Relaxed structures from a DFT study of Cu on Si's site at the Si core of the Frank partial of vacancy type in SiC (P63mc)

They can include metastable forms and reference structures, such as a clean host or a free molecule. Learned potentials proposed many of the starting structures, and made any amorphous part.

The defect in the perfect supercell (C384CuSi383, charge +1, net moment 2 μB), relaxed in r2SCAN:
768
Lattice="15.992 -20.1532 0 15.992 20.1532 0 0 0 12.3107" pbc="T T T"
C 17.77 -15.738 0
Si 15.992 -15.113 -0.001
C 10.662 -13.227 -0.001
C 15.992 -13.226 0
C 21.323 -13.226 -0.001
Si 14.215 -12.595 -0.001
Si 19.547 -12.594 -0.001
C 8.885 -10.702 0
C 14.215 -10.701 0
C 19.546 -10.701 0
Si 10.662 -10.078 0
Si 15.992 -10.077 0
Si 21.323 -10.077 -0.001
C 10.661 -8.189 0
C 15.992 -8.188 0
C 21.323 -8.189 -0.001
Si 7.109 -7.561 0
Si 12.439 -7.558 0
Si 17.769 -7.558 -0.001
Si 23.099 -7.558 -0.001
C 7.107 -5.664 0
C 12.437 -5.663 0
C 17.769 -5.663 -0.001
Si 10.661 -5.039 0
Si 15.992 -5.039 -0.001
Si 21.322 -5.039 -0.001
C 5.332 -3.154 0.003
C 10.66 -3.151 0
C 15.992 -3.151 0
C 21.323 -3.151 -0.001
Si 8.885 -2.518 0
Si 14.216 -2.52 0
Si 19.546 -2.52 -0.001
C 8.884 -0.625 0
C 14.215 -0.625 0
C 19.546 -0.626 -0.001
C 24.877 -0.625 -0.001
Si 5.336 0.003 0
Si 10.663 0 0
Si 15.993 -0.002 0
Si 21.323 -0.001 -0.001
C 5.332 1.889 0
C 10.662 1.887 0
C 15.992 1.886 -0.001
C 21.323 1.887 -0.001
C 26.654 1.888 -0.001
Si 7.111 2.521 0
Si 12.439 2.518 0
Si 17.769 2.517 -0.001
Si 23.099 2.518 -0.001
C 7.108 4.414 0
C 12.438 4.413 -0.001
C 17.769 4.412 -0.001
C 23.1 4.413 -0.001
C 28.43 4.415 -0.001
Si 5.332 5.04 -0.001
Si 10.662 5.037 -0.001
Si 15.992 5.034 -0.001
Si 21.323 5.035 -0.001
Si 26.653 5.038 -0.001
C 10.662 6.925 -0.001
C 15.992 6.923 -0.001
C 21.323 6.924 -0.001
Si 8.885 7.557 -0.001
Si 14.215 7.553 -0.001
Si 19.546 7.553 -0.001
Si 24.877 7.556 -0.001
C 14.215 9.449 -0.001
C 19.546 9.448 -0.001
C 8.885 9.452 -0.001
Si 10.661 10.074 -0.001
Si 15.992 10.068 -0.001
Si 21.323 10.07 -0.001
C 10.662 11.964 -0.001
Si 12.438 12.592 -0.001
Si 14.204 17.645 0
Si 15.102 -17.631 1.538
C 15.104 -15.738 1.538
Si 13.326 -15.113 1.538
Si 18.659 -15.113 1.538
C 13.327 -13.226 1.538
C 18.658 -13.226 1.538
Si 11.55 -12.596 1.538
Si 16.881 -12.594 1.538
C 11.55 -10.701 1.538
C 16.881 -10.701 1.538
C 22.212 -10.701 1.538
Si 7.997 -10.08 1.539
Si 13.327 -10.077 1.538
Si 18.658 -10.077 1.538
C 7.996 -8.19 1.539
C 13.326 -8.189 1.538
C 18.658 -8.188 1.538
C 23.989 -8.189 1.538
Si 9.774 -7.559 1.539
Si 15.104 -7.558 1.538
Si 20.434 -7.558 1.538
Si 25.765 -7.559 1.538
C 9.771 -5.663 1.539
C 15.103 -5.663 1.538
C 20.435 -5.663 1.538
C 25.766 -5.663 1.537
Si 7.995 -5.04 1.539
Si 13.327 -5.039 1.538
Si 18.657 -5.039 1.538
Si 23.988 -5.04 1.537
C 2.763 -3.2 1.548
C 7.995 -3.151 1.539
C 13.326 -3.151 1.539
C 18.657 -3.151 1.538
C 23.989 -3.151 1.538
C 29.319 -3.151 1.536
Si 6.219 -2.516 1.541
Si 11.551 -2.519 1.539
Si 16.881 -2.52 1.538
Si 22.21 -2.52 1.538
Si 27.537 -2.518 1.536
C 6.219 -0.624 1.54
C 11.55 -0.625 1.539
C 16.881 -0.626 1.538
C 22.212 -0.625 1.538
C 27.543 -0.624 1.537
C 0.884 -0.521 1.537
Si 2.681 0.005 1.541
Si 7.999 0.001 1.539
Si 13.328 -0.001 1.539
Si 18.658 -0.002 1.538
Si 23.987 -0.001 1.538
Si 29.317 0.006 1.537
C 2.669 1.896 1.539
C 7.996 1.888 1.539
C 13.327 1.887 1.538
C 18.658 1.886 1.538
C 23.988 1.887 1.538
C 29.319 1.89 1.538
Si 4.45 2.525 1.539
Si 9.775 2.519 1.539
Si 15.104 2.517 1.538
Si 20.434 2.517 1.538
Si 25.764 2.52 1.538
C 4.444 4.416 1.539
C 9.773 4.413 1.538
C 15.104 4.412 1.538
C 20.435 4.412 1.538
C 25.765 4.414 1.538
Si 7.997 5.039 1.538
Si 13.327 5.035 1.538
Si 18.657 5.034 1.538
Si 23.988 5.037 1.538
C 7.997 6.926 1.538
C 13.327 6.924 1.538
C 18.658 6.923 1.538
C 23.988 6.925 1.538
Si 6.22 7.558 1.538
Si 11.55 7.555 1.538
Si 16.881 7.552 1.538
Si 22.212 7.554 1.538
C 16.881 9.447 1.538
C 22.211 9.45 1.538
C 11.55 9.45 1.538
Si 7.996 10.075 1.538
Si 13.326 10.071 1.538
Si 18.658 10.067 1.538
C 13.327 11.961 1.538
C 18.658 11.958 1.538
Si 15.102 12.586 1.538
Si 20.437 12.582 1.539
C 15.105 14.483 1.538
C 20.442 14.479 1.54
Si 13.327 15.111 1.537
Si 18.651 15.085 1.54
Cu 16.874 17.632 1.534
Si 15.987 -20.148 3.093
C 15.991 -18.256 3.082
Si 17.77 -17.629 3.08
C 17.77 -15.737 3.078
Si 15.992 -15.113 3.078
C 10.662 -13.227 3.077
C 15.992 -13.226 3.077
C 21.323 -13.226 3.077
Si 14.215 -12.594 3.077
Si 19.547 -12.594 3.077
C 8.885 -10.702 3.077
C 14.215 -10.701 3.077
C 19.546 -10.701 3.077
Si 10.662 -10.078 3.077
Si 15.992 -10.077 3.077
Si 21.323 -10.077 3.077
C 10.661 -8.189 3.077
C 15.992 -8.188 3.077
C 21.323 -8.189 3.077
Si 7.109 -7.561 3.078
Si 12.439 -7.558 3.077
Si 17.769 -7.558 3.077
Si 23.099 -7.558 3.077
C 7.108 -5.665 3.078
C 12.437 -5.663 3.077
C 17.769 -5.663 3.077
C 23.1 -5.663 3.076
Si 5.331 -5.043 3.081
Si 10.661 -5.039 3.078
Si 15.992 -5.039 3.077
Si 21.322 -5.04 3.077
Si 26.653 -5.041 3.076
C 5.337 -3.154 3.081
C 10.661 -3.151 3.078
C 15.992 -3.151 3.077
C 21.323 -3.151 3.077
C 26.654 -3.151 3.075
Si 3.553 -2.508 3.098
Si 8.886 -2.518 3.078
Si 14.216 -2.52 3.077
Si 19.546 -2.52 3.077
Si 24.874 -2.519 3.076
C 3.557 -0.622 3.082
C 8.884 -0.625 3.078
C 14.215 -0.625 3.077
C 19.546 -0.626 3.077
C 24.877 -0.625 3.076
C 30.205 -0.621 3.078
Si 5.337 0.003 3.08
Si 10.663 0 3.078
Si 15.993 -0.002 3.077
Si 21.323 -0.001 3.077
Si 26.652 0.002 3.076
C 5.332 1.889 3.079
C 10.662 1.887 3.078
C 15.992 1.886 3.077
C 21.323 1.887 3.077
C 26.654 1.888 3.077
Si 7.111 2.521 3.078
Si 12.439 2.518 3.077
Si 17.769 2.517 3.077
Si 23.099 2.518 3.077
Si 28.429 2.522 3.078
C 7.109 4.414 3.078
C 12.438 4.413 3.077
C 17.769 4.412 3.077
C 23.1 4.413 3.077
C 28.43 4.415 3.077
Si 5.332 5.04 3.078
Si 10.662 5.037 3.077
Si 15.992 5.034 3.077
Si 21.323 5.035 3.077
Si 26.653 5.038 3.077
C 10.662 6.925 3.077
C 15.992 6.923 3.077
C 21.323 6.924 3.077
Si 8.885 7.557 3.077
Si 14.215 7.553 3.077
Si 19.546 7.552 3.077
Si 24.877 7.556 3.077
C 14.215 9.449 3.077
C 19.546 9.448 3.078
C 8.885 9.452 3.077
Si 10.661 10.074 3.077
Si 15.992 10.068 3.077
Si 21.323 10.069 3.078
C 10.662 11.964 3.076
C 15.993 11.959 3.077
C 21.324 11.96 3.079
Si 12.438 12.592 3.076
Si 17.771 12.581 3.081
C 12.44 14.489 3.075
C 17.773 14.478 3.082
Si 15.998 15.09 3.074
Si 14.208 17.647 3.065
C 15.959 16.958 3.174
Si 15.1 -17.627 4.622
C 15.103 -15.736 4.617
Si 13.325 -15.113 4.616
Si 18.658 -15.112 4.617
C 13.327 -13.226 4.616
C 18.658 -13.226 4.616
Si 11.549 -12.595 4.616
Si 16.881 -12.594 4.616
C 11.55 -10.701 4.616
C 16.881 -10.7 4.616
C 22.212 -10.701 4.616
Si 7.997 -10.08 4.616
Si 13.327 -10.077 4.616
Si 18.658 -10.077 4.616
C 7.996 -8.19 4.617
C 13.326 -8.189 4.616
C 18.657 -8.188 4.616
C 23.989 -8.189 4.615
Si 9.774 -7.559 4.616
Si 15.104 -7.558 4.616
Si 20.434 -7.558 4.616
Si 25.765 -7.559 4.615
C 9.773 -5.664 4.616
C 15.103 -5.663 4.616
C 20.434 -5.663 4.615
C 25.766 -5.664 4.615
Si 7.997 -5.041 4.618
Si 13.327 -5.039 4.616
Si 18.657 -5.039 4.616
Si 23.988 -5.04 4.615
C 2.671 -3.153 4.627
C 7.997 -3.152 4.617
C 13.326 -3.151 4.616
C 18.657 -3.151 4.616
C 23.989 -3.151 4.615
C 29.321 -3.153 4.618
Si 6.223 -2.516 4.625
Si 11.551 -2.519 4.616
Si 16.881 -2.52 4.616
Si 22.21 -2.52 4.615
Si 27.537 -2.516 4.612
C 0.891 -0.622 4.622
C 6.221 -0.624 4.619
C 11.55 -0.625 4.617
C 16.881 -0.626 4.616
C 22.212 -0.626 4.615
C 27.542 -0.624 4.615
Si 2.668 0.007 4.621
Si 7.999 0.001 4.617
Si 13.328 -0.001 4.616
Si 18.657 -0.002 4.616
Si 23.987 0 4.615
Si 29.316 0.004 4.619
C 2.667 1.891 4.617
C 7.997 1.888 4.617
C 13.327 1.887 4.616
C 18.658 1.886 4.616
C 23.988 1.887 4.615
C 29.318 1.89 4.617
Si 4.445 2.523 4.618
Si 9.775 2.519 4.617
Si 15.104 2.517 4.616
Si 20.434 2.517 4.616
Si 25.764 2.52 4.616
C 4.443 4.415 4.617
C 9.773 4.413 4.616
C 15.104 4.412 4.616
C 20.435 4.412 4.616
C 25.765 4.414 4.616
Si 7.997 5.039 4.616
Si 13.327 5.035 4.616
Si 18.657 5.034 4.616
Si 23.988 5.037 4.616
C 7.997 6.926 4.616
C 13.327 6.924 4.616
C 18.658 6.923 4.616
C 23.988 6.925 4.616
Si 6.22 7.558 4.616
Si 11.55 7.555 4.616
Si 16.881 7.552 4.616
Si 22.212 7.554 4.616
C 16.881 9.448 4.616
C 22.212 9.45 4.617
C 11.55 9.45 4.616
Si 7.996 10.075 4.616
Si 13.326 10.07 4.616
Si 18.659 10.069 4.617
C 13.326 11.961 4.615
C 18.659 11.959 4.618
Si 15.103 12.583 4.618
Si 20.436 12.59 4.618
C 15.102 14.479 4.622
C 20.435 14.488 4.618
Si 13.327 15.11 4.613
Si 18.66 15.109 4.62
Si 16.895 17.645 4.631
Si 15.991 -20.148 6.159
C 15.992 -18.262 6.156
Si 17.769 -17.629 6.157
C 17.769 -15.737 6.155
Si 15.992 -15.112 6.156
C 10.661 -13.227 6.155
C 15.992 -13.225 6.155
C 21.323 -13.226 6.155
Si 14.215 -12.594 6.155
Si 19.547 -12.594 6.155
C 8.885 -10.702 6.155
C 14.215 -10.7 6.155
C 19.546 -10.7 6.155
Si 10.662 -10.078 6.155
Si 15.992 -10.076 6.155
Si 21.323 -10.077 6.155
C 10.661 -8.189 6.155
C 15.992 -8.188 6.155
C 21.323 -8.189 6.154
Si 7.109 -7.56 6.156
Si 12.439 -7.558 6.155
Si 17.769 -7.558 6.155
Si 23.099 -7.558 6.154
C 7.108 -5.664 6.156
C 12.438 -5.663 6.155
C 17.769 -5.663 6.155
C 23.1 -5.663 6.154
Si 5.333 -5.041 6.157
Si 10.662 -5.04 6.155
Si 15.992 -5.039 6.155
Si 21.322 -5.04 6.154
Si 26.653 -5.041 6.153
C 5.334 -3.151 6.158
C 10.661 -3.151 6.155
C 15.992 -3.151 6.155
C 21.323 -3.151 6.154
C 26.656 -3.152 6.153
Si 3.561 -2.517 6.163
Si 8.887 -2.518 6.157
Si 14.215 -2.52 6.155
Si 19.546 -2.52 6.154
Si 24.875 -2.519 6.153
C 3.556 -0.623 6.157
C 8.885 -0.625 6.156
C 14.215 -0.625 6.155
C 19.546 -0.626 6.155
C 24.877 -0.625 6.154
C 30.208 -0.623 6.155
Si 5.333 0.003 6.157
Si 10.663 0 6.156
Si 15.993 -0.002 6.155
Si 21.323 -0.001 6.154
Si 26.651 0.001 6.155
C 5.332 1.889 6.156
C 10.662 1.887 6.155
C 15.992 1.886 6.155
C 21.323 1.887 6.154
C 26.653 1.888 6.154
Si 7.11 2.521 6.156
Si 12.439 2.518 6.155
Si 17.769 2.517 6.155
Si 23.099 2.518 6.154
Si 28.428 2.522 6.155
C 7.108 4.414 6.155
C 12.438 4.413 6.155
C 17.769 4.412 6.155
C 23.1 4.413 6.155
C 28.43 4.415 6.155
Si 5.332 5.04 6.155
Si 10.662 5.037 6.155
Si 15.992 5.034 6.155
Si 21.323 5.035 6.155
Si 26.652 5.039 6.155
C 10.662 6.925 6.155
C 15.992 6.924 6.155
C 21.323 6.924 6.155
Si 8.885 7.557 6.155
Si 14.215 7.554 6.155
Si 19.546 7.553 6.155
Si 24.877 7.556 6.155
C 14.216 9.45 6.154
C 19.547 9.449 6.155
C 8.885 9.452 6.155
Si 10.662 10.074 6.155
Si 15.993 10.069 6.155
Si 21.324 10.072 6.156
C 10.662 11.964 6.154
C 15.994 11.96 6.156
C 21.324 11.962 6.156
Si 12.438 12.592 6.154
Si 17.77 12.589 6.156
C 12.44 14.489 6.154
C 17.77 14.487 6.156
Si 15.995 15.11 6.156
C 15.992 17 6.165
Si 14.217 17.637 6.155
Si 15.102 -17.629 7.694
C 15.103 -15.737 7.694
Si 13.326 -15.113 7.693
Si 18.658 -15.112 7.694
C 13.327 -13.226 7.694
C 18.658 -13.226 7.694
Si 11.55 -12.595 7.694
Si 16.881 -12.594 7.694
C 11.55 -10.701 7.694
C 16.881 -10.7 7.694
C 22.212 -10.701 7.694
Si 7.997 -10.079 7.694
Si 13.327 -10.077 7.694
Si 18.658 -10.076 7.694
C 7.996 -8.19 7.694
C 13.326 -8.189 7.694
C 18.658 -8.188 7.694
C 23.989 -8.189 7.693
Si 9.774 -7.559 7.694
Si 15.104 -7.558 7.694
Si 20.434 -7.558 7.693
Si 25.765 -7.559 7.693
C 9.773 -5.664 7.694
C 15.103 -5.663 7.694
C 20.434 -5.663 7.693
C 25.766 -5.664 7.692
Si 7.998 -5.04 7.694
Si 13.327 -5.04 7.694
Si 18.657 -5.039 7.693
Si 23.988 -5.04 7.692
C 2.668 -3.151 7.695
C 7.997 -3.151 7.695
C 13.326 -3.151 7.694
C 18.657 -3.151 7.693
C 23.99 -3.151 7.692
C 29.319 -3.151 7.691
Si 6.223 -2.518 7.695
Si 11.55 -2.519 7.694
Si 16.881 -2.52 7.694
Si 22.21 -2.52 7.693
Si 27.541 -2.518 7.692
C 0.891 -0.623 7.694
C 6.22 -0.624 7.695
C 11.55 -0.625 7.694
C 16.881 -0.626 7.694
C 22.212 -0.626 7.693
C 27.542 -0.624 7.693
Si 2.667 0.004 7.695
Si 7.998 0.001 7.695
Si 13.328 -0.001 7.694
Si 18.658 -0.002 7.694
Si 23.987 -0.001 7.693
Si 29.317 0.002 7.693
C 2.666 1.89 7.694
C 7.997 1.888 7.694
C 13.327 1.887 7.694
C 18.658 1.886 7.693
C 23.988 1.887 7.693
C 29.319 1.889 7.693
Si 4.444 2.523 7.694
Si 9.775 2.519 7.694
Si 15.104 2.517 7.694
Si 20.434 2.517 7.693
Si 25.763 2.52 7.693
C 4.443 4.415 7.694
C 9.773 4.413 7.694
C 15.104 4.412 7.694
C 20.435 4.412 7.693
C 25.765 4.414 7.693
Si 7.997 5.038 7.694
Si 13.327 5.035 7.694
Si 18.658 5.034 7.693
Si 23.988 5.037 7.693
C 7.997 6.926 7.694
C 13.327 6.924 7.693
C 18.658 6.923 7.694
C 23.988 6.925 7.694
Si 6.22 7.558 7.694
Si 11.55 7.556 7.693
Si 16.881 7.553 7.693
Si 22.212 7.555 7.694
C 16.882 9.448 7.693
C 11.55 9.451 7.693
C 22.212 9.45 7.694
Si 7.996 10.075 7.693
Si 13.327 10.072 7.693
Si 18.659 10.071 7.694
C 13.327 11.962 7.693
C 18.659 11.962 7.694
Si 15.103 12.59 7.693
Si 20.436 12.592 7.694
C 15.104 14.487 7.693
C 20.435 14.489 7.695
Si 13.327 15.112 7.692
Si 18.66 15.112 7.695
Si 16.888 17.639 7.694
Si 15.99 -20.148 9.228
C 15.992 -18.263 9.231
Si 17.769 -17.63 9.232
C 17.769 -15.737 9.233
Si 15.992 -15.112 9.232
C 10.661 -13.227 9.232
C 15.992 -13.225 9.232
C 21.323 -13.226 9.233
Si 14.215 -12.594 9.232
Si 19.547 -12.594 9.232
C 8.885 -10.702 9.233
C 14.215 -10.7 9.233
C 19.546 -10.7 9.232
Si 10.662 -10.078 9.233
Si 15.992 -10.076 9.233
Si 21.323 -10.077 9.232
C 10.661 -8.189 9.233
C 15.992 -8.188 9.233
C 21.323 -8.189 9.232
Si 7.109 -7.56 9.233
Si 12.439 -7.558 9.233
Si 17.769 -7.558 9.232
Si 23.099 -7.558 9.232
C 7.107 -5.664 9.233
C 12.437 -5.663 9.233
C 17.769 -5.663 9.232
C 23.1 -5.663 9.232
Si 5.333 -5.041 9.232
Si 10.662 -5.04 9.233
Si 15.992 -5.039 9.232
Si 21.323 -5.04 9.232
Si 26.653 -5.04 9.231
C 5.332 -3.151 9.233
C 10.66 -3.151 9.234
C 15.992 -3.151 9.233
C 21.323 -3.151 9.232
C 26.654 -3.151 9.23
Si 3.559 -2.517 9.229
Si 8.886 -2.518 9.232
Si 14.215 -2.52 9.233
Si 19.546 -2.52 9.232
Si 24.874 -2.519 9.231
C 3.555 -0.623 9.233
C 8.885 -0.625 9.233
C 14.215 -0.625 9.233
C 19.546 -0.626 9.232
C 24.877 -0.625 9.232
C 30.208 -0.623 9.231
Si 5.333 0.003 9.233
Si 10.663 0 9.233
Si 15.993 -0.002 9.233
Si 21.323 -0.001 9.232
Si 26.651 0.001 9.231
C 5.331 1.889 9.233
C 10.662 1.887 9.233
C 15.992 1.886 9.232
C 21.323 1.887 9.232
C 26.653 1.888 9.232
Si 7.109 2.521 9.233
Si 12.439 2.518 9.233
Si 17.769 2.517 9.232
Si 23.099 2.518 9.232
Si 28.428 2.522 9.231
C 7.108 4.414 9.233
C 12.438 4.413 9.232
C 17.769 4.412 9.232
C 23.1 4.413 9.232
C 28.43 4.415 9.232
Si 5.332 5.04 9.232
Si 10.662 5.037 9.232
Si 15.992 5.035 9.232
Si 21.323 5.035 9.232
Si 26.652 5.039 9.232
C 10.662 6.925 9.232
C 15.992 6.924 9.232
C 21.323 6.924 9.232
Si 8.885 7.557 9.232
Si 14.215 7.554 9.232
Si 19.546 7.553 9.232
Si 24.877 7.556 9.232
C 14.216 9.45 9.232
C 19.547 9.449 9.232
C 8.885 9.452 9.232
Si 10.661 10.074 9.232
Si 15.993 10.069 9.232
Si 21.324 10.072 9.232
C 10.662 11.963 9.232
C 15.994 11.96 9.231
C 21.323 11.963 9.233
Si 12.438 12.592 9.231
Si 17.77 12.59 9.232
C 12.439 14.489 9.23
C 17.77 14.488 9.233
Si 15.994 15.11 9.231
C 15.991 17 9.221
Si 14.215 17.637 9.229
Si 15.1 -17.628 10.766
C 15.103 -15.736 10.77
Si 13.325 -15.113 10.771
Si 18.658 -15.113 10.771
C 13.327 -13.226 10.771
C 18.658 -13.226 10.771
Si 11.55 -12.595 10.771
Si 16.881 -12.594 10.771
C 11.55 -10.701 10.771
C 16.881 -10.7 10.771
C 22.212 -10.701 10.771
Si 7.997 -10.08 10.772
Si 13.327 -10.077 10.772
Si 18.658 -10.076 10.771
C 7.996 -8.19 10.772
C 13.326 -8.189 10.772
C 18.658 -8.188 10.771
C 23.989 -8.189 10.771
Si 9.774 -7.559 10.772
Si 15.104 -7.558 10.772
Si 20.434 -7.558 10.771
Si 25.765 -7.559 10.771
C 9.772 -5.663 10.772
C 15.103 -5.663 10.771
C 20.435 -5.663 10.771
C 25.766 -5.663 10.77
Si 7.996 -5.041 10.771
Si 13.327 -5.039 10.771
Si 18.657 -5.039 10.771
Si 23.988 -5.04 10.77
C 2.666 -3.152 10.766
C 7.995 -3.152 10.774
C 13.326 -3.151 10.772
C 18.658 -3.151 10.771
C 23.989 -3.151 10.77
C 29.315 -3.153 10.764
Si 6.22 -2.515 10.766
Si 11.551 -2.519 10.772
Si 16.881 -2.52 10.771
Si 22.21 -2.52 10.771
Si 27.535 -2.517 10.77
C 0.889 -0.622 10.765
C 6.22 -0.624 10.771
C 11.55 -0.625 10.772
C 16.881 -0.626 10.771
C 22.212 -0.625 10.771
C 27.54 -0.624 10.77
Si 2.666 0.007 10.769
Si 7.999 0.001 10.772
Si 13.328 -0.001 10.772
Si 18.658 -0.002 10.771
Si 23.987 -0.001 10.771
Si 29.314 0.003 10.767
C 2.666 1.891 10.771
C 7.997 1.888 10.772
C 13.327 1.887 10.771
C 18.658 1.886 10.771
C 23.988 1.887 10.771
C 29.318 1.89 10.77
Si 4.444 2.523 10.771
Si 9.775 2.519 10.772
Si 15.104 2.517 10.771
Si 20.434 2.517 10.771
Si 25.764 2.52 10.771
C 4.443 4.415 10.771
C 9.773 4.413 10.771
C 15.104 4.412 10.771
C 20.435 4.412 10.771
C 25.765 4.414 10.771
Si 7.997 5.039 10.771
Si 13.327 5.035 10.771
Si 18.657 5.034 10.771
Si 23.988 5.037 10.771
C 7.997 6.926 10.771
C 13.327 6.924 10.771
C 18.658 6.923 10.771
C 23.988 6.925 10.771
Si 6.22 7.558 10.771
Si 11.55 7.555 10.771
Si 16.881 7.553 10.771
Si 22.212 7.554 10.771
C 16.881 9.448 10.771
C 22.212 9.45 10.771
C 11.55 9.45 10.771
Si 7.996 10.075 10.771
Si 13.326 10.07 10.771
Si 18.658 10.069 10.77
C 13.326 11.961 10.771
C 18.659 11.96 10.77
Si 15.102 12.583 10.768
Si 20.435 12.591 10.77
C 15.101 14.479 10.763
C 20.434 14.488 10.771
Si 13.326 15.11 10.77
Si 18.659 15.109 10.77
Si 16.888 17.644 10.755
C 15.948 16.959 12.212
C 15.99 -18.257 12.306
Si 17.77 -17.63 12.309
C 23.1 -5.663 12.309
Si 5.329 -5.044 12.309
Si 26.653 -5.04 12.309
C 26.654 -3.151 12.309
Si 3.546 -2.507 12.294
Si 24.874 -2.519 12.309
C 3.555 -0.622 12.309
C 30.203 -0.621 12.306
Si 26.652 0.001 12.309
Si 31.977 0.004 12.294
Si 28.429 2.522 12.309
C 15.992 11.959 12.309
C 21.323 11.961 12.309
Si 17.77 12.583 12.307
C 12.44 14.489 12.309
C 17.771 14.48 12.308
Si 15.994 15.093 12.309
